| crystal | space group | system | theory | remark | result |
|---|---|---|---|---|---|
| Si-O bond-breaking step in the wet etch of Si(CH$_3$)$_2$(OH)-OSi(OH)$_3$ (low-k organosilicate glass cluster model) by aqueous HF with HCl | - | 3 extra explicit H2O, [preassociated etchant] = 1 M, associative mechanism | r²SCAN-D4/SMD//B3LYP-D4 | this method missed its lab check; the change with temperature is unreliable | decadic logarithm of the Eyring–Polanyi rate per bond in s⁻¹ at 80 °C with the pre-formed etchant complex at 1 mol dm⁻³ 3.7 |
| the reactant complex of the gas-phase ligand exchange TiHCl3 + AlH3 → TiH2Cl2 + AlH2Cl | - | singlet | ωB97X-D3(BJ) | - | d(Al–Cl) for the bond formed by the reaction 3.85 Å; Mayer bond order of the new Al–Cl bond made by the reaction 0.00 |
| Rh(100) slab, initially bare, with F surface coverage of 20.9 atoms per square nanometre | - | reaction 1/2 F2(g) → F(surface), surface area of 1.15 nm² per cell | RPBE//r²SCAN+rVV10 | r2SCAN+rVV10 missed its lab check; a rebuilt layer, which a real surface needn't reach; its electronic state is in doubt; r2SCAN+rVV10's magnetism here may be an artefact | integral reaction energy at this coverage, averaged from zero coverage -1.96 eV; mean differential reaction energy over the coverage step from 13.9 per nm² to this coverage -1.73 eV |
| zinc-blende GeSi | - | germanium-site sulfur, ordered cell, neutral defect | HSE06 (partly with r²SCAN force constants) + T-matrix | not checked against measurements; rough, as its electronic state depends on the k-points; the real, disordered material conducts heat much less well; rough, as a distortion around the defect is nearly unstable; the force constants are rough | lowest phonon resonance frequency (sharp or broad resonance) in the scattering phase shifts 1.4 THz |
| the reaction Al(N(CH3)2)3* → Al(N(CH3)2)2* + N(CH3)2* on Al/Sc-terminated Al3Sc(111) precovered with 2.5 (Cp) per nm² | - | 2.03 nm² cell | RPBE//rev-vdW-DF2 | the surface itself rearranges | transition-state energy relative to the gas-phase reactant 2.20 eV; change in apparent activation energy relative to the clean surface, both measured from the gas phase 1.95 eV |
| amorphous In-Zn oxide (In:Zn = 2:1) | - | O atom (bonded to 2 In and 2 Zn; 3.39 Å from the defect) at interstitial H (charge +1; as a hydroxyl; nearest metals In at 2.6 Å, In at 2.7 Å, In at 3.0 Å, In at 3.1 Å and In at 3.1 Å) | DFT (r2SCAN) | not checked against measurements; a learned potential made the glass; includes a lasting rearrangement of the glass; without the cell's charged background, about 0.2 eV higher per unit of positive charge; with the core hole its sign may differ | ΔE$_B$(O 1s, initial state) with respect to the pristine-film O average 0.27 eV; ΔE$_B$(O 1s, initial state) with respect to the same site in the defect-free cell 0.16 eV |
| zinc-blende CdS | F$\bar{4}$3m, No. 216 | cadmium-site rhenium | DD-RSH-CAM | - | 300 K emission peak width (FWHM) for capture of a CBM electron by the +2 charge state 0.34 eV |
| amorphous In-Ga-Zn oxide (In:Ga:Zn = 2:1:2) | - | O atom (neighbours In at 2.06 Å (which has 6 O), In at 2.08 Å (4 O), In at 2.16 Å (5 O)), defect-free, quenched sample 7, 1 eV broadening, energy scale calibrated to ZnO's measured peak | r²SCAN with half a core hole | not checked against measurements; a learned potential made the glass | O K-edge absorption cross section at the 1st of 3 peaks 0.92 Mb; cross section at the 2nd of 3 maxima in the O K-edge NEXAFS 0.99 Mb; σ$_{abs}$ at the 3rd of 3 O K-edge peaks 0.84 Mb |
| tetragonal SrTiO3 | I4/mcm | Mo on Ti's site, charge +1, spin 1/2, about C1 symmetry, nucleus: Ti with 6 O at 1.89 to 2.02 Å, 3.92 Å from the atom with the most spin | DD-PBE0 on HSE06 geometries | some of the distortion may be the host's own | integrated spin magnetization in the atom's Voronoi volume 0.030 electrons |
| single-silanol-terminated (101) surface of α-cristobalite SiO$_2$ with a hydroxyl density of 4.9 nm⁻² | - | etch step (*O)SiF3 + H2O(g) + H2O(g) → *OH + H2O(g) + SiF3(OH)(g) (H2O breaking the last Si-O back bond, with a second H2O as the proton's relay; once the site has reacted with 2 HF), simulation cell of 1.63 nm² | r²SCAN+rVV10 | - | position of the slab's highest filled level prior to reaction, with the vacuum level set to zero -8.26 eV; vacuum-referenced lowest unoccupied eigenvalue of the slab prior to the step -1.62 eV; highest occupied energy level of the slab relative to vacuum after the reaction step and removal of any gaseous product -8.16 eV; lowest unoccupied orbital energy ε$_{LUMO}$ of the slab relative to E$_{vac}$ (post-step, any volatile product removed) -1.52 eV |
| amorphous In-Ga-Zn oxide (In:Ga:Zn = 1:1:2) | - | O atom (neighbours Ga at 1.84 Å (which has 4 O), Zn at 1.89 Å (4 O), In at 2.12 Å (5 O); 2.64 Å from the defect) at interstitial H (charge -1; as H on metal; nearest metals Zn at 1.7 Å, In at 2.0 Å, In at 2.8 Å, Zn at 3.1 Å and Ga at 3.4 Å) | r²SCAN ΔSCF | not checked against measurements; a learned potential made the glass; usually not the lowest form at this charge; without the cell's charged background, about 0.2 eV higher per unit of positive charge | O 1s chemical shift in binding energy, referenced to the average of all O sites in the defect-free film -0.41 eV |
| a-Ga-Zn-O (cation ratio Ga:Zn = 1:1) | - | Zn atom (with a share of the trapped electrons; neighbours O at 1.93, 2.10 and 2.25 Å; nearest metal Ga at 2.35 Å; 5.42 Å from the defect) at interstitial H (charge -1; as a hydroxyl; nearest metals Zn at 2.5 Å, Ga at 2.6 Å, Ga at 2.6 Å, Zn at 2.7 Å and Zn at 2.9 Å) | HSE06 ΔSCF on r²SCAN geometries | not checked against measurements; a learned potential made the glass; metals trap two of the electrons; without the cell's charged background, about 0.2 eV higher per unit of positive charge | Zn 2p chemical shift in binding energy, referenced to the average of all Zn sites in the defect-free film -0.04 eV |
| F-terminated monoclinic HfO$_2$(001) (7.6 bridging F/nm²) | - | surface Hf atom (bonded to 4 O, 2 F and H; 1.1 Å below the adsorbate-free surface's top heavy atom) beside intact adsorbed Si2H6, adsorbed at a surface density of 0.95 × 10¹⁴ per cm² | HSE06 ΔSCF on r²SCAN+rVV10 geometries | its lab check passed, but had no case like this; one of several forms of this termination; the surface is metastable, as it has a lower form; less sure for a transition metal in a compound | Hf 4f7/2 relative binding energy (substrate line set to zero) 0.10 eV |
| amorphous In-Ga-Zn-O (In:Ga:Zn = 3:1:1) | - | O atom (bonded to 2 In, 1 Ga and 1 Zn; 2.96 Å from the defect) at an O vacancy with one H 3.9 Å away (charge -1; as H on metal; the missing O was bonded to 2 In and 1 Zn; the metals nearest to the vacant site are Ga at 1.1 Å, Zn at 1.8 Å, Zn at 2.0 Å, In at 3.3 Å and Zn at 3.4 Å) | LAK on r²SCAN geometries | such values missed their lab check; a learned potential made the glass; it may ionize in a larger cell; metals trap two of the electrons, and in HSE06 such forms are almost never as stable as charge +1 | C_Q (e²qQ/h) of ¹⁷O -3.01 MHz |
| reaction Ir(MeCp)(cod)* + O* → Ir(cyclo[C(CH2)CHCHCHCH])(cod)* + OH* on Ir(111) | - | cod: 1,5-cyclooctadiene | harmonic transition-state theory on rev-vdW-DF2 | this method missed its lab check on barriers; an adsorbate's ring lies on the surface, and has nearly left its metal | log10 k$_b$ (s⁻¹ per site, unit coverages) at 300 °C -17.1 |
| the reaction AlBrCl* → AlBr* + Cl* on Al-terminated D023-ZrAl3(110) | - | - | RPBE//rev-vdW-DF2 | - | energy barrier for the surface reaction from the adsorbed initial state 0.26 eV |